{"compound": "Ba1 Cu2 In3", "space_group": "P6/mmm", "method": "r2SCAN", "V/N [A^3/atom]": 23}
{"compound": "Ce1 Cs2 Se6 U1", "space_group": "Fm-3m", "method": "r2SCAN+rVV10", "V/N [A^3/atom]": 33}
{"compound": "La1 Nb1 Ni10", "space_group": "Pmmm", "method": "r2SCAN", "V/N [A^3/atom]": 13}
{"compound": "Ni1 Sr1 Zn11", "space_group": "C2/m", "method": "r2SCAN", "V/N [A^3/atom]": 15}
{"compound": "Cu2 Mg1 Sr1", "space_group": "R-3m", "method": "r2SCAN", "V/N [A^3/atom]": 23}
{"compound": "Au2 Ga5 Mg4", "space_group": "P2/m", "method": "r2SCAN", "V/N [A^3/atom]": 18}
{"compound": "CoFeRhS4", "space_group": "P4122", "method": "r2SCAN", "V/N [A^3/atom]": 17}
{"compound": "Pd1 V5", "space_group": "Cmmm", "method": "r2SCAN", "V/N [A^3/atom]": 14}